Zn$_{4}$Ga$_{2}$Te$_{5}$ in I4$_{1}$/amd by r2SCAN+rVV10 with independent particles and HSE06's gap => electronic permittivity by independent particles 8.90, limiting solar efficiency of a film 500 nm thick 14.1 %, absorption coefficient at 589 nm 6.61 per μm
Ba$_{2}$CuWO$_{6}$ in I4/mmm by r2SCAN+U with independent particles and r2SCAN+U's gap => electronic permittivity by independent particles 5.37, absorption coefficient at 589 nm 0.00 per μm
2H delafossite cuprous ferrite by r2SCAN+U with independent particles and r2SCAN+U's gap => electronic permittivity by independent particles 7.99, absorption coefficient at 589 nm 11.65 per μm, limiting solar efficiency of a film 30 nm thick 14.3 %
Mg$_{3}$Ga$_{2}$Te$_{4}$ in I4$_{1}$/amd by r2SCAN+rVV10 with independent particles and HSE06's gap => electronic permittivity by independent particles 7.34, limiting solar efficiency of a film 500 nm thick 17.1 %, absorption coefficient at 589 nm 6.42 per μm